Calculations on a silicon-vacancy complex in cubic diamond (carbon) (charge 0, spin 1, about D3d symmetry, nucleus: C with 4 C at 1.52 to 1.55 Å, 1.52 Å from the atom with the most spin, mean of 12 alike) with hybrid DFT (HSE06) yield a carbon-13 contact hyperfine coupling of -2.64 MHz, a b(¹³C) (where A∥ = a + 2b) of 1.02 MHz, a spin density integrated over the atom's Voronoi cell of 0.009 electrons, a s-projected spin magnetization within the atom's PAW sphere of -0.001 electrons and a p-projected spin magnetization within the atom's PAW sphere of 0.006 electrons.
With r2SCAN on HSE06 geometries, we obtain for aluminum at the silicon position complexed with beryllium at the silicon position in 4H-silicon carbide in P6₃mc (4H polytype, charge 0, spin 1/2, on the hexagonal site of Si and the quasi-cubic site of Si, about Cs symmetry, nucleus: C with 1 Be at 1.74 Å, 2 Si at 1.85 Å and 1 Al at 2.08 Å, 3.05 Å from the atom with the most spin) (remark: the ground state is unsure; may be spin-contaminated; rough, as it's sensitive to the k-mesh; in a test radical the isotropic part was over 25% off the all-electron value) a carbon-13 contact hyperfine coupling of 15.0 MHz and a b(¹³C) (where A∥ = a + 2b) of -8.20 MHz.